Simulation summary

ωB97X-D3(BJ) predicts that the gas-phase protonolysis TS for Nb(OH)2F3 + H2O → Nb(OH)3F2 + HF (singlet path) has a magnitude of the imaginary frequency of 19 cm-1 and a total Hirshfeld charge on the first reactant's atoms of 0.01 e.
DFT-r2SCAN predicts that Al on Si's site next to Si on N's site in β-Si3N4 (space group P63/m) (on the N site with 3 Si neighbours at a mean 1.73 Å, net spin 1 μB at charge +3 and 0 μB at charge +2, in a metastable form at charge +3) (remark: it has rearranged away from the named sites; one charge is never the lowest (negative U); one charge would lose its carrier to a band) has a mass-weighted displacement ΔQ between the charge states (+3/+2) of 1.37 amu^½ Å and a largest displacement of an atom between the charge states (+3/+2) of 0.12 Å.
PBEsol on r2SCAN+rVV10 geometries predicts that a T-phase (P42/nmc) ZrO2 (101) film with 6 layers of metal ions and vacuum on both sides (indexed on a 3.6 × 3.6 × 5.2 Å cell, with 2 H2O taken up on each face, doped with 1 Sr for Zr and 1 O vacancy per 45 Å² cell, dopants in the outermost cation layer) (remark: not checked against measurements) has a solution energy (taking up rock-salt SrO and giving off monoclinic ZrO2) of -1.450 eV per Sr.
RPBE predicts that lithium niobate (space group R3c) (LiNbO3-type structure, in compression along [0001], other stresses relaxed) (remark: past the first instability in r2SCAN) has a true compressive stress (at 16% compressive strain) of 30.7 GPa.
rev-vdW-DF2 predicts that CCCHCHO on the (100) surface of iridium (remark: this method missed its lab check) has a formation energy (against CH4(g), H2O(g) and H2(g)) of 4.17 eV.
binary-encounter-Bethe (BEB) theory on G0W0 levels//ωB97X-D3(BJ) predicts that gaseous TaI4 (name: tantalum tetraiodide) (remark: not checked against measurements) has a total electron-impact ionization cross section at 8 eV of 0.187 Å², a total electron-impact ionization cross section at 10 eV of 0.688 Å², a total electron-impact ionization cross section at 12 eV of 3.42 Å², a total electron-impact ionization cross section at 15 eV of 9.17 Å², a total electron-impact ionization cross section at 20 eV of 16.2 Å² and a total electron-impact ionization cross section at 30 eV of 23.8 Å².
DFT-r2SCAN predicts that In2O3 (Ia-3) with Bi on 1.56% of the In sites (4.8×10²⁰ cm⁻³) (periodic array of neutral dopants, site beside 6 O, at the undoped r2SCAN lattice, site symmetry -3) (remark: not checked against measurements; another form is close in energy, and other methods may prefer it) has a mean nearest-neighbor distance of Bi of 2.320 Å, a displacement of Bi from the lattice site of 0.00 Å, a mean nearest-neighbor distance of the replaced atom in the undoped host of 2.183 Å, a mean linear lattice strain if the cell were freed of 0.150 %, a linear lattice strain per dopant density of 3.15 Å³ and a calculated change in the band gap from the dopants' lattice strain alone of -0.026 eV.
PBEsol on r2SCAN geometries predicts that B at an W site in a-Ta40W35Si25 (mean over sites) (remark: not checked against measurements; a learned potential made the glass; only 2 sites gave a value) has a substitution energy (against bulk B and bulk W) of 0.41 eV.
DFT-HSE06 predicts that C on N's site next to C on N's site in wurtzite AlN (space group P63mc) (in its lowest form at each charge) (remark: not checked against measurements) has a change in formation energy at a hydrostatic volume change of -1.5% (charge -1, Fermi level at the valence band top) of 154 meV, a change in formation energy at a hydrostatic volume change of +1.5% (charge -1, Fermi level at the valence band top) of -153 meV, a change in formation energy at -2% biaxial strain in the (001) plane (charge -1, Fermi level at the valence band top) of 604 meV, a change in formation energy at +2% biaxial strain in the (001) plane (charge -1, Fermi level at the valence band top) of -614 meV, a change in formation energy at -1% strain under uniaxial stress along [100] in the most favourable orientation (charge -1, Fermi level at the valence band top) of 108 meV and a change in formation energy at +1% strain under uniaxial stress along [100] in the most favourable orientation (charge -1, Fermi level at the valence band top) of -119 meV.
r2SCAN+rVV10//rev-vdW-DF2 gives OH on Mo(321) in the presence of preadsorbed Cp (2.4 × 10¹⁴ cm⁻²) (1.67 nm² cell) (remark: the same calculation in rev-vdW-DF2 missed its lab check on clean surfaces; the layer rearranges into a lower form than its reference) a formation energy (against H2O(g) and H2(g)) of -1.79 eV.
RPBE gives a single magnesium atom on the (0001) face of titanium (remark: the same calculation in r2SCAN+rVV10 missed its lab check on metal adatoms) an adsorption energy from the free atom (negative if bound) of -1.636 eV.
PBEsol on HSE06 geometries predicts that C on O's site next to Si on Hf's site in HfO2 (space group Pca21) (charge -1, spin 1/2, on the O site with 4 Hf at a mean 2.18 Å, about C1 symmetry, nucleus: C with 1 Si at 1.86 Å and 3 Hf at 2.32 to 2.42 Å, part of the defect and with the most spin) (remark: this charge is never the stable one; the electron may be partly the host's own) has an isotropic ¹³C hyperfine coupling a of 52.1 MHz, an axial ¹³C hyperfine coupling b (A∥ = a + 2b) of 55.8 MHz and a net spin on the atom (in its Voronoi cell) of 0.653 electrons.
DFT-r2SCAN gives a N-on-B antisite defect (N_B) in zinc blende boron nitride (net spin 1 μB at charge -1 and 0 μB at charge -2, in a metastable form at charge -2) (remark: such values missed their lab check) a relaxation energy (charge -1, from the geometry of charge -2) of 0.72 eV, a Huang Rhys factor (charge -1, from the geometry of charge -2) of 7.5, an effective phonon energy (charge -1, along the -1/-2 configuration coordinate) of 86 meV, a relaxation energy (charge -2, from the geometry of charge -1) of 0.80 eV, a Huang Rhys factor (charge -2, from the geometry of charge -1) of 8.1 and an effective phonon energy (charge -2, along the -1/-2 configuration coordinate) of 91 meV.
DFT-r2SCAN predicts that a pair made of a vacant O site and a P dopant on a Si site (Va_O–P_Si) in hafnium silicate (space group I41/amd) (charge -1) has a Bader charge of O (mean over 2 atoms 1.9 Å from the defect's centre) of -1.42 e, a Bader charge of O (one atom 2.2 Å from the defect's centre) of -1.21 e, a Bader charge of Hf (one atom 2.8 Å from the defect's centre) of 2.67 e, a Bader charge of Si (one atom 2.9 Å from the defect's centre) of 3.09 e, a Bader charge of Hf (one atom 2.9 Å from the defect's centre) of 2.66 e and a Bader charge of O (mean over 2 atoms 3.1 Å from the defect's centre) of -1.46 e.
r2SCAN+rVV10//rev-vdW-DF2 gives the reaction SiH3CH3* → SiH2CH3* + H* on Si-terminated IrSi(011) (axes b < a < c) precovered with 4.4 PF3 per nm² (1.57 nm² cell) (remark: not checked against measurements) a reaction energy (each species adsorbed separately) of -0.99 eV.
PBEsol on HSE06 geometries predicts that an O vacancy with added S (charge +4; 5.3 Å into the amorphous Al2O3 from the interface; nearest its centre are S at 0.0 Å, O at 1.6 Å and O at 1.6 Å) in a stack of non-crystalline Al2O3 layer over a non-crystalline InGaZnO4 underlayer (remark: atoms' shifts narrowly missed their lab check; one small model of the interface; includes a wider rearrangement of the stack; atoms move off their sites) has an initial-state Al 2p binding-energy shift caused by the defect (one atom 3.2 Å from the defect's centre) of 0.88 eV, an initial-state Al 2p binding-energy shift caused by the defect (one atom 3.3 Å from the defect's centre) of 0.93 eV, an initial-state O 1s binding-energy shift caused by the defect (one atom 3.3 Å from the defect's centre) of 1.84 eV and an initial-state Al 2p binding-energy shift caused by the defect (one atom 3.4 Å from the defect's centre) of 1.04 eV.
rev-vdW-DF2 on r2SCAN+rVV10 geometries gives one He atom in amorphous phase of Ta3N5 (at one cell's bottleneck, in a ring of 5 Ta and 5 N atoms, centred 1.91 Å from the nearest atom of the undisturbed glass, closest contact He to Ta 2.10 Å) (remark: not checked against measurements; a learned potential made the glass; bonds of the glass change) a barrier to permeation (highest point of the easiest path through the glass, relative to the free gas) of 1.65 eV and a barrier to diffusion (highest point of the easiest path through the glass, relative to the lowest site) of 1.65 eV.
DFT-r2SCAN predicts that vacancy-trapped phosphorus in palladium (space group Fm-3m) (P next to 8 Pd) (remark: run without spin, though r2SCAN would give the crystal moments) has a vibrational energy ħω of P in the fixed host (lowest of three modes) of 18 meV, a vibrational energy ħω of P in the fixed host (middle of three modes) of 21 meV and a vibrational energy ħω of P in the fixed host (highest of three modes) of 25 meV.
scalar-relativistic r2SCAN gives the osmium–iridium neutral-atom pair in isolation (lowest electronic state found) an energy of the next electron configuration found above the lowest (1.1 Å apart) of 0.06 eV, an energy of the next electron configuration found above the lowest (1.2 Å apart) of 0.01 eV, an energy of the next electron configuration found above the lowest (1.3 Å apart) of 0.24 eV, an energy of the next electron configuration found above the lowest (1.4 Å apart) of 0.28 eV, an energy of the next electron configuration found above the lowest (1.5 Å apart) of 0.27 eV and an energy of the next electron configuration found above the lowest (1.6 Å apart) of 0.23 eV.
harmonic transition-state theory on RPBE//rev-vdW-DF2 predicts that SiH3OCH(CH3)2* dissociation to SiH2OCH(CH3)2* + H* on the Ti5Si3(0001) surface exposing both Si and Ti (remark: the saddle has no imaginary mode on a rigid slab; the program warned about an electronic state; the barrier may be too low, as DFT didn't follow the whole path; it probably has a faster way to split; the saddle is mainly another motion than the bond's breaking) has a log10 of the reaction probability per collision from the gas (300 °C) of 0.0.
PBEsol on HSE06 geometries gives a Co interstitial (Co_i) in α-alumina (charge +2, spin 3/2, about Ci symmetry, nucleus: Co with 6 O at 1.98 to 1.99 Å and 2 Al at 2.25 Å, part of the defect and with the most spin) (remark: not checked against measurements; the sign means little, as η is near 1) a quadrupole coupling eQVzz/h of ⁵⁹Co of 149 MHz.
DFT-r2SCAN gives an Y dopant on a Ta site (Y_Ta) in tantalum diboride (space group P6/mmm) (remark: not checked against measurements; the ideal crystal is unstable in this method) a solution energy (against bulk Y and bulk Ta) of -0.18 eV.
HISS predicts that an Al vacancy close to the SiO2/Al0.25Ga0.75N interface for the two polar orientations of Al0.25Ga0.75N (3.1 Å into the Al0.25Ga0.75N from interface 1, the metal face, (0001), of Al0.25Ga0.75N against SiO2, at a site bonded to 4 N, Fermi level at the VBM of Al0.25Ga0.75N, against fcc Al) (remark: one site in one model; a hybrid's energy for a metal is a doubtful reference; not checked against measurements) has a formation energy (charge 0) of 9.14 eV and a formation energy (charge -1) of 10.87 eV.
r2SCAN+rVV10//rev-vdW-DF2 predicts that the splitting of surface-bound WCl5 into adsorbed WCl4 and one chlorine adatom on the silicon-terminated (112) face of tetragonal WSi2 precovered with 18.5 tungsten atoms per square nanometer (1.24 nm² cell) (remark: the same calculation in rev-vdW-DF2 missed its lab check on clean surfaces' barriers; the layer is metastable; the saddle is mainly another motion than the bond's breaking; further bonds break past the saddle) has an energy of the transition state relative to the gas-phase reactant of -8.79 eV and an energy of the transition state less that on the clean surface, both relative to the gas of -5.66 eV.
DFT-r2SCAN predicts that an O atom (bonded to 1 In and 2 Ga; 2.86 Å from the defect) at an O vacancy (charge 0; the missing O was bonded to 3 Ga; nearest metals Ga at 1.9 Å, Ga at 2.2 Å, Ga at 2.4 Å, Ga at 2.6 Å and Ga at 3.9 Å) in amorphous oxide of In and Ga in the atomic ratio 1:5 (remark: such values missed their lab check; a learned potential made the glass; the sign means little, as η is near 1) has a quadrupole coupling C_Q of ¹⁷O of 5.73 MHz and a field-gradient asymmetry η of 0.91.
HSE06-D3(BJ)//r2SCAN+rVV10 predicts that the etch step Cl2(g) → Cl (held as an anion, near the surface but with no covalent bond to it) + Cl (on the site's neighbour Si and the site's own Si), with the surface's Si-Si (the named bond) parted (the first reaction of Cl2 near the Si-Si back bond of (*Ge)(*Si)SiCl2; once the site has reacted with 1 Cl2; Ge in place of one of the site's Si neighbours) on Cl-terminated Si(100)-(2×1) (one Cl per dimer atom) (1.18 nm² cell) (remark: r2SCAN+rVV10 missed its lab check on barriers; another bond may react more easily; includes the strain of a crowded layer) has an activation barrier (from the adsorbed state) of 0.96 eV, a transition-state energy (relative to the separated reactants) of 0.75 eV, a reverse barrier of 0.27 eV and an overall barrier (largest rise from any state to a later one) of 0.96 eV.
LC-ωPBE-D3(BJ)/SMD//B3LYP-D4 predicts that the NH3-aided aqueous reaction of water with the SiGe model cluster Ge(OH)3-SiH3 that breaks the Ge–Si bond (3 further explicit waters, etchant at 1 mol/L, associative path) (remark: this method missed its lab check; ωB97M-V's barriers for Ge and SiGe are far above those from measured etch rates) has a Gibbs energy barrier at 25 °C (largest rise from the reactants or any minimum reached first) of 129.4 kJ/mol and a log10 of the Eyring rate per bond in s⁻¹ (25 °C, 1 mol/L of etchant) of -9.9.
HSE06 on r2SCAN geometries gives an O atom (bonded to 2 In and 1 Ga; 2.87 Å from the defect) at interstitial H (charge +1; as a hydroxyl; nearest metals In at 2.4 Å, In at 2.6 Å, Ga at 2.8 Å, In at 2.8 Å and In at 3.0 Å) in amorphous oxide of In and Ga in the atomic ratio 3:1 (remark: such values missed their lab check; a learned potential made the glass; includes a lasting rearrangement of the glass) a quadrupole coupling C_Q of ¹⁷O of -2.92 MHz.
DFT-r2SCAN predicts that a pair made of a N dopant on an O site and a Ca dopant on an Y site (N_O–Ca_Y) in cubic yttrium oxide (space group Ia-3) (charge +3, C1 symmetry, local vibrational mode: the 3rd highest of 3, mostly of atoms other than the defect's N) (remark: its lab check passed, but had no case like this) has an isotope shift of the harmonic wavenumber (¹⁵N in place of ¹⁴N at the defect's N) of -1.6 cm-1.
HSE06 (partly with r2SCAN force constants) + T-matrix and Boltzmann transport predicts that Pt on Ga's site in ZnInGaO4 (space group R3m) (ordered model, neutral, 1 unpaired electron, 1e20 defects/cm³, 300 K, relaxation-time approximation) (remark: the same calculation in r2SCAN missed its lab check; leaves out scattering by the defect's spin or reorientation; the real, disordered material conducts heat much less well) has a phonon frequency (below which 50% of the heat is carried) of 1.3 THz and a phonon mean free path (below which 50% of the heat is carried) of 190 nm.
LAK on r2SCAN geometries predicts that a Ga atom (bonded to 4 O; 3.72 Å from the defect) at interstitial H (charge -1; as a hydroxyl; nearest metals Zn at 2.6 Å, In at 2.7 Å, In at 3.0 Å, In at 3.1 Å and In at 3.1 Å) in amorphous In-Ga-Zn oxide (In:Ga:Zn = 2:1:1) (remark: such values missed their lab check; a learned potential made the glass; metals trap two of the electrons, and in HSE06 such forms are almost never as stable as charge +1; includes a lasting rearrangement of the glass; the sign means little, as η is near 1) has a quadrupole coupling C_Q of ⁷¹Ga of -10.7 MHz.
PBEsol at r2SCAN's lattice gives a pair made of a native O interstitial and a Ge dopant on a Zr site (O_i–Ge_Zr) in monoclinic zirconia (charge +1, C1 symmetry, local vibrational mode: the only one, mainly a stretch of O-O) (remark: its lab check passed, but had no case like this) a harmonic wavenumber of 1059 cm-1.